{"compound": "Ir3Pt", "space_group": "P4/mmm", "method": "GGA-PBEsol", "calculated band gap [eV]": 0.00}
{"compound": "ordered MgSe0.5Te0.5", "space_group": "P4/mmm, #123", "method": "LDA", "remark": "without LO-TO splitting", "highest zone-center phonon frequency [cm-1]": 257}
{"compound": "HfGeAs", "space_group": "P4/nmm, #129", "method": "r²SCAN", "formation energy [eV/atom]": -0.72}
{"compound": "HfGaS", "space_group": "P4/nmm", "method": "r2SCAN+rVV10", "density of states within about 0.2 eV of the Fermi level [states/eV per atom]": 0.344}
{"compound": "MoB3", "space_group": "R-3m, #166", "method": "GGA-PBEsol", "volume [Å³/atom]": 9.1}
{"compound": "Sn2S3", "space_group": "P-3m1, #164", "method": "LDA", "formation energy [eV/atom]": -0.54, "lab value": "Sn2S3 (Pnma): formation enthalpy = -63 kcal/mol (298 K)"}
{"compound": "ZrTiIr6", "space_group": "P4/mmm", "method": "GGA-PBEsol", "volume [Å³/atom]": 14.7}
{"compound": "NbNiB", "space_group": "P-62m", "method": "r²SCAN", "calculated band gap [eV]": 0.00}
{"compound": "LaCuSnS3", "space_group": "P2_1/m, #11", "system": "+2% (001) biaxial strain", "method": "CHGNet 0.3.0 (machine-learned potential)", "energy relative to the unstrained cell [meV/atom]": 1.739, "mean in-plane stress, positive in tension [GPa]": 0.588}
{"compound": "ordered W1.5Mo0.5Rh", "space_group": "Fmm2, #42", "method": "PET-MAD-S 1.6 (machine-learned potential)", "bulk modulus [GPa]": 267}
{"compound": "CaAl2Se4", "space_group": "I-4, #82", "method": "GGA-PBEsol", "remark": "without LO-TO splitting", "highest zone-center phonon frequency [cm-1]": 384}
{"compound": "LiCu2VSe4", "space_group": "P-42m, #111", "method": "PET-OMat-S (machine-learned potential)", "formation energy [eV/atom]": -0.65}